Q: What does LC-ωPBE-D3(BJ)/SMD//B3LYP-D4 give for the aqueous oxidation of the Ge-Si bond of GeH(OH)2-SiH3 (a cluster model of SiGe) by ClO⁻ (3 further explicit waters, etchant at 1 mol/L, multistep oxidation) (remark: this method missed its lab check; the change with temperature is unreliable; only the oxidant's O transfer was searched, and its Cl transfer may be much faster; ωB97M-V's barriers for Ge and SiGe are far above those from measured etch rates)?
A: The log10(k$_{Eyring}$/s⁻¹) per bond at 80 °C with 1 mol/L etchant is -0.1.

Task: estimate the HSE06 on r2SCAN geometries result for an In atom (neighbours O at 2.04, 2.09, 2.12, 2.16 and 2.37 Å; nearest metal In at 2.98 Å; 2.83 Å from the defect) at an O vacancy holding one H (charge 0; as H on metal; the missing O was bonded to 3 In; nearest metals In at 1.9 Å, In at 2.3 Å, In at 2.8 Å, In at 3.1 Å and Ga at 3.1 Å) in amorphous InGaZnO_x (In/Ga/Zn molar ratio 4/1/1) (remark: a learned potential made the glass; the structure isn't a minimum in HSE06; this form is never the stable one in HSE06).
Answer: s-orbital spin population in the atom's PAW sphere 0.004 electrons, p component of the local spin magnetization in the PAW sphere 0.003 electrons and n$_d$↑ − n$_d$↓ in the atom's PAW sphere 0.001 electrons

Task: estimate the RPBE//rev-vdW-DF2 result for the reaction O2* → 2 O* on Si-terminated HfSi(210) (axes b < c < a) (remark: not checked against measurements).
Answer: reaction energy for separately adsorbed reactants and products -5.25 eV

Task: estimate the rev-vdW-DF2 result for CH$_3$C(CH)NH$_2$ on the mixed cobalt/silicon-terminated CoSi$_2$ (110) surface.
Answer: d(C_ads–Si_surf), shortest 1.87 Å, d(C_ads–Co_surf), shortest 2.04 Å, d(N_ads–Si_surf), shortest 1.96 Å, maximum C-C bond length within the adsorbate 1.50 Å and r(C–N) within the adsorbate 1.50 Å

Q: What does HSE06 give for a substitutional Au impurity at the Ga site in GaP (charge -1, spin 1/2, about Cs symmetry, nucleus: Ga with 4 P at 2.35 to 2.38 Å, 5.87 Å from the atom with the most spin, mean of 2 alike)?
A: The net spin within the atom's Voronoi cell is 0.018 electrons, the s-orbital spin population in the atom's PAW sphere is 0.002 electrons, the integrated p spin density inside the atomic PAW sphere is 0.010 electrons and the atomic d spin population ρ$_d$ (PAW sphere) is 0.006 electrons.

Q: What does harmonic transition-state theory on r2SCAN+rVV10//rev-vdW-DF2 give for the reaction SiHF$_3$* → SiHF$_2$* + F* on Si-terminated ZrSi$_2$(021) (axes c < a < b) (remark: the same calculation in rev-vdW-DF2 missed its lab check on barriers; DFT didn't follow the whole path)?
A: The log10 of the rate constant of the forward reaction in s⁻¹ at 200 °C is 6.8, the log10 of the rate constant of the forward reaction in s⁻¹ at 300 °C is 7.5, the log10 of the rate constant of the forward reaction in s⁻¹ at 400 °C is 8.0, the log10 of the reverse rate constant in s⁻¹ at 300 °C, per site at unit coverages is 1.4 and the log₁₀ of the surface reaction probability per collision from the gas phase at 300 °C is -5.7.

Task: estimate the ωB97M-V//ωB97X-D3(BJ) result for the gas-phase dissociative electron attachment e⁻ + LaEt2(NH2) → LaEt(NH2) + C2H5⁻ (remark: not checked against measurements).
Answer: thermodynamic energy threshold E$_{thr}$ at 0 K 2.90 eV

Task: estimate the PBE0-D3(BJ) on r2SCAN+rVV10 geometries result for the reaction Si-OH + H2S → Si-SH + H2O of one molecule with one Si-OH bond in amorphous SiO$_2$ with one OH group per six Si atoms (Si$_{36}$O$_{75}$H$_6$ model) (at one 1.62 Å bond picked for a low product, with the attacked Si bonded to 4 O, and the leaving O to 1 H and 1 Si at an angle of 118° to the bond) (remark: barely checked against measurements; the glass is a bond-switching model; probably about 0.2 eV too low, to judge by coupled cluster on molecules).
Answer: barrier height ΔE‡ relative to the infinitely separated molecule and glass 1.48 eV and barrier to reaction from the molecule's energetically most favourable state beside the bond 2.16 eV

Q: What does r2SCAN+rVV10 give for SnSSe/ZrS$_2$ heterobilayer (top/bottom) in AbC/BaC stacking, upper layer Se-Sn-S bottom to top (sites lettered from the bottom, anions in capitals, strained to a common lattice) (remark: not checked against measurements)?
A: The zone-center VBM energy with the top-side vacuum level set to zero is -6.581 eV, the layer 1 character of the valence-band maximum (bottom layer = 1) is 0.00 %, the layer 2 character of the valence-band maximum (bottom layer = 1) is 100 %, the conduction band edge at M with respect to the vacuum level above the slab is -5.581 eV, the share of the CBM partial charge density in layer 1 from the bottom is 85 % and the share of the CBM partial charge density in layer 2 from the bottom is 15 %.

Q: What does CCSD(T)//ωB97X-D3(BJ) give for WO$_2$Cl$_2$ + H$_2$O$_2$ → WO$_2$(OOH)Cl + HCl (gas-phase protonolysis) (remark: the same calculation in ωB97M-V missed its lab check on transition metals' reaction enthalpies)?
A: The enthalpy change of the reaction at 298 K is 5.3 kJ mol⁻¹.

Q: What does r2SCAN+rVV10 on r2SCAN geometries give for (110) cleavage through a layer of substitutional Al on Ru sites in AlRu [Pm-3m, No. 221] (1.99 Al per nm² or 1 per 4 primitive cells of the plane, neutral cell, cut between atomic planes 2.11 Å apart, with Ru and Al outermost on both sides) (remark: not checked against measurements; r2SCAN probably overstates the clean faces' magnetism)?
A: The change in relaxed cleavage energy per aluminum atom (energy of segregation from the crystal to the cleaved surface, negative means embrittlement) is -1.08 eV, the change in relaxed work of separation ΔW$_{sep}$/W$_{sep}$,0 relative to the pure crystal is -6.3 % and the Griffith work of fracture after relaxation (both fracture surfaces together) is 5.09 J m-2.

Task: estimate the LAK on r2SCAN geometries result for an In atom (bonded to 5 O at 2.09 to 2.21 Å) in amorphous InGaZnO_x (In/Ga/Zn molar ratio 10/1/1) (defect-free, quenched sample 7) (remark: such values missed their lab check, which had only other elements; a learned potential made the glass; the sign means little, as η is near 1).
Answer: C_Q (e²qQ/h) of ¹¹⁵In 79 MHz

Task: estimate the ωB97M-V//ωB97X-D3(BJ) result for the gas-phase protolysis Si(OCH3)4 + N2H4 → Si(NHNH2)(OCH3)3 + CH3OH.
Answer: κ$_{Eck}$ at 100 °C for the highest-lying TS 2.4, κ$_{Eck}$ at 200 °C for the highest-lying TS 1.7, κ$_{Eck}$ at 300 °C for the highest-lying TS 1.4 and κ$_{Eck}$ at 400 °C for the highest-lying TS 1.3

Q: What does harmonic transition-state theory on r2SCAN+rVV10//rev-vdW-DF2 give for the reaction Ni(iPr-dad)* → Ni* + iPr-dad* on Ni/Si-terminated NiSi(111) (iPr-dad: 1,4-diisopropyl-1,4-diazabutadiene) (remark: the same calculation in rev-vdW-DF2 missed its lab check on barriers; the surface itself rearranges; the saddle has no imaginary mode on a rigid slab)?
A: The log10 of the reverse rate constant in s⁻¹ at 300 °C, per site at unit coverages is -1.4.

Task: estimate the LDA result for tetragonal Hf$_{0.5}$Zr$_{0.5}$O$_2$:Y,W (P42/nmc, 6.25% Y and 3.12% W relative to all cations) (stress-free, one quasi-random Zr15Hf14Y2WO64 cell) (remark: the same calculation in r2SCAN+rVV10 missed its lab check).
Answer: ⟨ε^S⟩, static relative permittivity 38.1, minimum principal value of the static relative permittivity tensor at fixed strain 25.0, ε$_2$^S (static, ε$_1$^S ≤ ε$_2$^S ≤ ε$_3$^S, principal values) 36.7 and largest principal static dielectric constant at fixed strain 52.5

Q: What does LAK with a full core hole on r2SCAN geometries give for an O atom (neighbours Ga at 1.86 Å (which has 5 O), In at 2.09 Å (5 O), In at 2.19 Å (6 O)) in amorphous In-Ga-O with In:Ga = 1:1 (defect-free, quenched sample 5, 1 eV broadening, energy scale calibrated to ZnO's measured peak) (remark: not checked against measurements; a learned potential made the glass)?
A: The O K-edge σ$_{abs}$ at peak 1 of 2 is 0.88 Mb and the maximum cross-section σ$_{max}$ of O K-edge absorption peak 2 of 2 is 0.73 Mb.

Task: estimate the HSE06 result for extra Cl atom at an interstitial site near the amorphous Al$_2$O$_3$/amorphous InGaZnO$_4$ interface (0.9 Å into the amorphous InGaZnO4 from interface 1, bonded to 1 Ga + 1 Zn at charge +1, bonded to 1 Ga + 1 Zn at charge -1) (remark: one site in one model; includes a wider rearrangement of the stack; involves a charge at which the stack's own anions bond to each other; the defect moves or rebonds away from this site; not converged with the cell's size; this method missed its lab check).
Answer: spacing of the (q/q−1) and (q+1/q) charge transition levels, U_eff = ε(q/q−1) − ε(q+1/q), at q = 0 -1.11 eV

Task: estimate the ωB97X-D3(BJ) result for gaseous Pt(C2Me2)(CO)2 (name: (2-butyne)dicarbonylplatinum).
Answer: Hirshfeld charge on Pt 0.17 e, Hirshfeld charge on the 2-butyne ligand -0.12 e and Hirshfeld charge q(CO) of each carbonyl ligand -0.03 e

Task: estimate the HISS result for Si on Ga's site near the interface of amorphous Al2O3 on β-Ga2O3(-201) (2.3 Å into the β-Ga2O3 from interface 1) (remark: one site in one model; shallow levels aren't counted).
Answer: stable charge across the gap of β-Ga2O3 1 e

Q: What does r2SCAN on HSE06 geometries give for the C-Sc pair ($\mathrm{C_{O}}$–$\mathrm{Sc_{Hf}}$) in HfO$_2$ [Pca2$_1$, No. 29] (charge 0, spin 1/2, on the O site with 3 Hf at a mean 2.10 Å, about C1 symmetry, nucleus: O with 1 C at 1.42 Å, 1 Sc at 2.06 Å and 1 Hf at 2.14 Å, 1.42 Å from the atom with the most spin) (remark: this charge is never the stable one; the electron may be partly the host's own; in a test radical the isotropic part was over 25% off the all-electron value)?
A: The isotropic ¹⁷O hyperfine constant A$_{iso}$ is -24.0 MHz and the anisotropic part b of the ¹⁷O hyperfine interaction (A∥ = a$_{iso}$ + 2b) is -18.9 MHz.

Q: What does r2SCAN-D4/SMD//B3LYP-D4 give for the aqueous cleavage of the Ge-H bond of Ge(SiH3)3-H (a cluster model of SiGe) by OH⁻ with N(CH3)4⁺ (3 further explicit waters, etchant at 1 mol/L, its parts already together, direct path with no adduct) (remark: this method missed its lab check; in ωB97M-V/SMD it lies below a neighboring minimum, so is no barrier from that side)?
A: The Gibbs energy ΔG of transition state 2 (transfer of hydrogen) relative to the infinitely separated reactants at 25 °C is 103.2 kJ mol⁻¹.

Q: What does HSE06 give for N on O's site near the interface of amorphous HfO2 on amorphous InGaZn4O7 (0.7 Å into the amorphous HfO2 from interface 2, at a site bonded to 3 Hf) (remark: one site in one model; the defect moves or rebonds away from this site; not converged with the cell's size; its depth differs with its charge; this method missed its lab check; includes rebonding)?
A: The ΔQ (+4/-1) is 29.9 amu^½ Å.

Task: estimate the transition-state theory on HSE06-D3(BJ)//r2SCAN+rVV10 result for the reaction SiF4(g) → SiF3* + F* (dissociative adsorption; the two halves go to the two atoms of one dimer) at whichever two nearby dimer atoms give the lowest path (bare Ge and bare Ge) on clean Ge(001)-(2×1) (2.56 nm² cell) (remark: r2SCAN+rVV10 missed its lab check on barriers).
Answer: log10 of the gas-surface reaction rate in s⁻¹ per free site at a reactant gas pressure of 1 Torr and 300 °C -2.7, log10 of the gas-surface reaction rate in s⁻¹ per free site at a reactant gas pressure of 1 Torr and 400 °C -2.0, log10 of the gas-surface reaction rate in s⁻¹ per free site at a reactant gas pressure of 1 Torr and 500 °C -1.5, log10(k/s⁻¹) from the adsorbed state at 300 °C 4.3, log10(k/s⁻¹) from the adsorbed state at 400 °C 5.3 and log10(k/s⁻¹) from the adsorbed state at 500 °C 6.1

Task: estimate the r2SCAN+rVV10 result for an MFM capacitor at 0 V (ferroelectric: tetragonal P4mm PbTiO$_3$ (001), both electrodes: Pt (001)) (17 cation planes thick, ending in PbO, fcc Pt strained to fit the film, abrupt single-domain model, with Ba in place of all the outermost cations at its top interface, polarized toward the top interface, at the interface that the polarization points toward) (remark: not checked against measurements).
Answer: interplanar distance from the film's interfacial cation layer to the nearest electrode plane 2.99 Å, rumpling of the electrode's first atomic plane 0.03 Å, Bader charge per unit area of the electrode half nearer the interface -2.90 e/nm², average net Bader charge of the outermost O in the film -1.24 e and furthest extent of the film's oxygen beyond its last cation layer towards the electrode -0.50 Å